First-principles data

Formula	Space group	Case	Method	Remark	Result
step CH$_3$CH(CH$_3$)OH* → CH$_3$CH(CH$_2$)OH* + H* on COD-precovered Ru(0001) (1.3 COD/nm²)	-	1.59 nm² cell, cod: 1,5-cyclooctadiene	r²SCAN+rVV10//rev-vdW-DF2	the same calculation in rev-vdW-DF2 missed its lab check on clean surfaces' barriers	activation energy from the adsorbed reactant 0.72 eV
TiN(111) with a full monolayer of NH in the next-layer N positions	-	reaction N-H* + Ti(OiPr)4 → N-Ti(OiPr)3* + iPrOH (first ligand exchange), in-plane supercell area 0.93 nm²	RPBE//r²SCAN+rVV10	not checked against measurements	E$_{ads}$ before reaction (negative = bound) 0.63 eV; reaction energy after desorption of the gaseous product, relative to the separated reactants 1.60 eV; ΔE$_{rxn}$ from the separated reactants to the separated products, at the most favourable site found 0.80 eV; energy of reaction from isolated reactants to adsorbed products, before any product desorbs 2.65 eV; product desorption energy -1.05 eV
amorphous InGaZnO_x (In/Ga/Zn molar ratio 4/1/1)	-	Zn atom (bonded to 4 O; to 5 O without the defect; 3.56 Å from the defect) at two interstitial H from a split H2 (charge 0; as one H on metal and a hydroxyl; the metals nearest to either H are In at 1.8 Å, In at 2.6 Å, In at 2.6 Å, In at 2.6 Å and In at 2.7 Å)	LAK on r²SCAN geometries	such values missed their lab check; a learned potential made the glass	QCC C_Q for Zn-67 52.2 MHz
bare Ni(111) substrate	-	ordered monolayer of the phosphonic acid C11H23O3P (R-PO(OH)2 → RPO3H* + ½ H2, R = undec-10-enyl), 3.21 × 10¹⁴ molecules/cm², 1 per cell	BEEF-vdW on rev-vdW-DF2 geometries	not checked against measurements	ΔE$_{rxn}$ per molecule (vs uncoated surface + gas, negative if favourable) -1.64 eV; substrate workfunction (WF) before SAM deposition 5.28 eV
N3 Nb4	I4/mmm, tetragonal	interstitial H (H$_{\mathrm{i}}$) diffusion, in the (001) plane, along the overall fastest direction, excluding tunneling, 1 bar H$_2$ atmosphere, hypothetical dilute solution without compound formation	r²SCAN + harmonic transition-state theory	not checked against measurements; a lower path may have been missed; beyond the dilute limit, so only a formal value	log10 permeability in atoms/(m·s) at 100 °C -20.0; log10 permeability in atoms/(m·s) at 400 °C -2.2; log10 permeability in atoms/(m·s) at 800 °C 6.1
the aqueous cleavage of the Ge-O bond of Ge(OH)3-OSiH3 (a cluster model of SiGe's oxide) by acid hydrolysis with H3O⁺	-	4 further explicit waters, etchant at 1 mol/L, associative path	ωB97M-V/SMD//B3LYP-D4	this method missed its lab check; probably too high, as the hydronium must stay beside the bond	Gibbs free energy change from the separated reactants to the product complex at 25 °C 35.7 kJ mol⁻¹
B4 C1	Cm, monoclinic	Cl on the C site, at the 2a Wyckoff position with 4 B nearest neighbours, average distance 1.56 Å	DD-RSH-CAM	this charge state isn't settled	displacement of Cl from the lattice site in charge state +3 0.30 angstrom; displacement of Cl from the lattice site in charge state +2 0.30 angstrom
monoclinic HfO2	P21/c	S on O's site next to Y on Hf's site, charge 0, spin 1/2, on the O site with 3 Hf at a mean 2.08 Å, about C1 symmetry, nucleus: Hf with 6 O at 2.05 to 2.24 Å and 1 S at 2.44 Å, 2.44 Å from the atom with the most spin	PBEsol on HSE06 geometries	this charge is never the stable one; the isotropic part lacks core polarization	¹⁷⁷Hf isotropic hyperfine parameter a$_{iso}$ 8.64 MHz; axial part (A∥ − A$_{iso}$)/2 of the ¹⁷⁷Hf hyperfine tensor 3.09 MHz
a bilayer of α-In2Se3-type Ga2Te3 (fourfold side up) on α-In2Se3-type Ga2Te3 (fourfold side down) in AbBcA AbCcA stacking	-	sites lettered from the bottom, anions in capitals	optB86b-vdW	not checked against measurements; rough, as the gap is nearly or fully closed; a layer's own planes slip at some shifts, so it may keep its form only by symmetry; a layer's own planes begin to slip between the stable stackings; sensitive to the choice of valence shells	ΔE relative to AbBcA BcAaB stacking 141.49 meV per unit cell
amorphous In-Ga-Zn oxide (In:Ga:Zn = 2:3:1)	-	In atom (bonded to 5 O; to 6 O without the defect; 2.34 Å from the defect) at an O vacancy (charge +2; the missing O was bonded to 4 In; nearest metals In at 2.0 Å, In at 2.3 Å, In at 2.3 Å, In at 2.4 Å and Ga at 3.8 Å)	HSE06 on r²SCAN geometries	such values missed their lab check, which had only other elements; a learned potential made the glass; includes a lasting rearrangement of the glass	¹¹⁵In quadrupole coupling C_Q (eQV_zz/h) -101 MHz
zinc-blende SiC	-	Au on the Si site, 3C polytype, charge 0, spin 3/2, about Td symmetry, nucleus: Si with 4 C at 1.89 Å, 4.36 Å from the atom with the most spin, mean of 6 alike	r²SCAN on HSE06 geometries	-	Voronoi atomic spin population ρ 0.001 electrons
Si$_{0.5}$Ge$_{0.5}$(100) with the buckled-dimer p(2×2) reconstruction, originally bare, with an adsorbed Cl density of 8.2 atoms nm⁻²	-	removal of one surface atom as SiCl4(g), 1.23 nm² slab cell	r²SCAN+rVV10	not checked against measurements; a rebuilt layer, which a real surface needn't reach; an upper bound; one random arrangement of the alloy	lowest removal energy found among the sites, with any ligands supplied by the surface 2.46 eV
gaseous Te(NH2)(NEt2)	-	name: amido(diethylamido)tellurium	B2GP-PLYP-D3(BJ)//ωB97X-D3(BJ)	not checked against measurements; the ion is at best metastable	IP_ad 7.00 eV
am-Ga$_2$O$_3$	-	Ga atom (bonded to 4 O; 3.49 Å from the defect) at interstitial H (charge -1; as H on metal; nearest metals Ga at 1.5 Å, Ga at 2.6 Å, Ga at 3.4 Å, Ga at 3.4 Å and Ga at 3.5 Å)	HSE06 on r²SCAN geometries	such values missed their lab check; a learned potential made the glass; usually not the lowest form at this charge	⁷¹Ga quadrupole coupling C_Q (eQV_zz/h) -22.9 MHz
gas-phase reaction CuI → Cu + I	-	-	CCSD(T)//PBE0-D3(BJ)	the program warned about an electronic state	DH_298 (bond dissociation enthalpy) 273.4 kJ mol⁻¹
2H-MoSe$_2$	-	Cu on the Mo site, optimal growth conditions for doping, Cu at -0.31 eV and Mo at -2.13 eV on a chemical-potential scale where the pure elements are 0	r²SCAN+rVV10 with HSE06 band edges	the defect may not keep this charge in a larger cell; an unsure finite-size correction; not checked against measurements	formation energy at the VBM for charge state -4 8.12 eV
alpha-quartz GeO$_2$	P3$_1$21, trigonal	Sn interstitial, in the lowest-lying minimum on its diffusion path	r2SCAN	depends on the cell's size; a rival form or path lies close; not checked against measurements	min eig(P$_{ij}$), elastic dipole tensor, q = +4, E$_F$ − E$_{VBM}$ = 0 (positive for expansion) -8.6 eV; intermediate principal value of the elastic dipole tensor (positive = expansive) for charge state +4, Fermi level at the VBM -3.7 eV; elastic dipole tensor, max. principal value (q = +4, E$_F$ at VBM, > 0 for expansion) 1.3 eV
hydroxylated (0001) surface of hexagonal La$_2$O$_3$ with 10.0 OH groups per nm²	-	surface O atom (bonded to 3 La, and to Ta of the adsorbate; 0.2 Å below the adsorbate-free surface's top heavy atom) beside the adsorbed product of the step O-H* + O-Ta(NMe2)4* → (O)2Ta(NMe2)3* + HNMe2 (earlier: Ta(NMe2)5 binds at O-H and loses NMe2 as HNMe2), θ = 0.83 nm⁻²	r²SCAN on r²SCAN+rVV10 geometries	one of several forms of this termination; the surface is metastable, as it has a lower form; the product may have lower forms; a little less sure, as it converged slowly	atoms-in-molecules (AIM) charge on O with the core vacancy present and its charge counted -0.79 e
first transition state in the aqueous oxidation of the Si-H bond of SiH2(SiH3)-H (a cluster model of silicon) by H2O2 with NH3	-	3 further explicit waters, etchant at 1 mol/L, its parts already together, multistep oxidation; at this point: Si-O forms	B3LYP-D4/C-PCM	-	r(Si–H_leaving) 1.492 angstrom; imag. freq. (abs. value) 60 cm⁻¹; bond-forming Si–O distance 2.159 angstrom; angle between the incoming and leaving groups at the reaction center 77 °
cubic Y$_2$O$_3$	Ia$\bar{3}$, cubic	Si-Ca pair (Si$_{\mathrm{Y}}$–Ca$_{\mathrm{Y}}$), charge -1, spin 1/2, on the Y site with 6 O at a mean 2.28 Å and the Y site with 6 O at a mean 2.28 Å, about C1 symmetry, nucleus: Ca with 6 O at 2.27 to 2.71 Å, part of the defect, 6.62 Å from the atom with the most spin	PBEsol on HSE06 geometries	this charge is never the stable one; the isotropic part lacks core polarization	A$_{iso}$(⁴³Ca) -1.22 MHz; anisotropic ⁴³Ca hyperfine constant b (A∥ = a + 2b) -0.01 MHz
clean NiAl(110)	-	ordered monolayer of the carboxylic acid C7HF5O2 (R-COOH → RCOO* + ½ H2, R = pentafluorophenyl), 4.33 × 10¹⁴ molecules/cm², 2 per cell	r²SCAN+rVV10 on rev-vdW-DF2 geometries	not checked against measurements	ΔE$_{rxn}$ per molecule (vs uncoated surface + gas, negative if favourable) -2.06 eV; substrate workfunction (WF) before SAM deposition 4.86 eV
amorphous InGaZnO_x (In/Ga/Zn molar ratio 1/1/2)	-	O atom (neighbours In at 2.04 Å (which has 5 O), In at 2.12 Å (6 O), In at 2.23 Å (6 O), Zn at 2.25 Å (5 O); 3.05 Å from the defect) at an O vacancy (charge +2; the missing O was bonded to 2 In, 1 Ga and 1 Zn; nearest metals In at 2.3 Å, Zn at 2.5 Å, Ga at 2.8 Å, In at 2.8 Å and Ga at 3.0 Å), broadening of 1 eV, energy axis shifted so the ZnO peak matches experiment	LAK with a full core hole on r²SCAN geometries	not checked against measurements; a learned potential made the glass	X-ray absorption cross-section σ at O K-edge peak 1 of 3 0.91 Mb; O K-edge XAS intensity at the top of peak 2 of 3 (as a cross section) 0.74 Mb; σ$_{peak}$ (O K-edge XAS, peak 3 of 3) 0.56 Mb
Ir	Fm$\bar{3}$m, cubic	kink in a step parallel to the [011] direction on the (100) facet, from the unreconstructed (29 $\bar{5}$ 3) vicinal surface, kink spacing 10.8 Å, terrace width 9.8 Å	RPBE on rescaled PBEsol geometries	the same calculation in r2SCAN+rVV10 missed its lab check	kink creation energy 239 meV; average thermal kink spacing estimated at 25 °C for non-interacting kinks 1500 nm; average thermal kink spacing estimated at 200 °C for non-interacting kinks 48 nm; average thermal kink spacing estimated at 400 °C for non-interacting kinks 8.7 nm
Si(100)-(2×1), with one Cl on each dimer atom	-	surface Cl atom (bonded to Ti of the adsorbate; 2.8 Å above the adsorbate-free surface's top heavy atom) beside reacted TiI4 (split into ClI3Ti (with Cl from the slab, with no bond to the surface) and I (on Si)), coverage 0.85 per nm²	r²SCAN on r²SCAN+rVV10 geometries	other products may be lower	Bader charge on Cl in the ground state -0.52 e; atoms-in-molecules (AIM) charge on Cl with the core vacancy present and its charge counted 0.08 e